First-principles data

Crystal & Symmetry & System & Theory & Remark & Result \\
\hline
YNiGe$_{2}$ & No. 63 & - & revTPSS & - & density of states within about 0.2 eV of the Fermi energy 0.421 states/eV per atom \\
NbRuCo$_{2}$ & No. 139 & - & WC & - & density of states within about 0.2 eV of the Fermi energy 0.827 states/eV per atom; avg. Fermi velocity v$_{F}$ 3.119 10⁵ m/s \\
Mn2AgSnSe4 & I-42m & - & DFT-r2SCAN & doubtful & density of states within about 0.2 eV of the Fermi energy 0.550 states/eV per atom \\
MgLa$_{2}$NiIn & No. 123 & +3% shear strain between [110] and [001] & PBEsol+SOC & - & density of states within about 0.2 eV of the Fermi energy 0.836 states/eV per atom; energy difference ΔE with respect to the unstrained lattice 1.679 meV per atom; shear stress component 0.660 GPa \\
Sn$_{3}$TeS$_{3}$Se$_{2}$ & No. 156 & on the lattice of Pt3TeS3Se2 & r²SCAN+D3(BJ) & - & density of states within about 0.2 eV of the Fermi energy 0.119 states/eV per atom \\
BiVCl$_{6}$ & No. 148 & +2% uniaxial strain along [0001] & DFT-r2SCAN & - & density of states within about 0.2 eV of the Fermi energy 0.755 states/eV per atom; spin polarization near the Fermi level 100 %; maximum spin magnetic moment on a single atom 1.938 Bohr magnetons; axial stress under uniaxial loading (tensile positive) 0.998 GPa \\
Ti$_{2}$Cu$_{6}$B & No. 225 & - & BEEF-vdW & - & density of states within about 0.2 eV of the Fermi energy 1.257 states/eV per atom \\
CdLi4As2 & R-3m & - & DFT-PBEsol & - & density of states within about 0.2 eV of the Fermi energy 0.103 states/eV per atom \\